Task: estimate the HSE result for the Si_B-V_B associate in h-BN (P63/mmc) (at the measured lattice, charge -1, spin 1/2, about C1 symmetry, nucleus: N with 3 B at 1.44 to 1.47 Å, 2.44 Å from the atom with the most spin).
Answer: nitrogen-14 hyperfine interaction tensor eigenvalue closest to zero 9.24 MHz, ¹⁴N principal hyperfine coupling constant (middle by magnitude) 9.27 MHz, A(¹⁴N) principal value (largest in magnitude) 14.8 MHz and core-polarization contribution to the ¹⁴N isotropic hyperfine coupling constant -1.54 MHz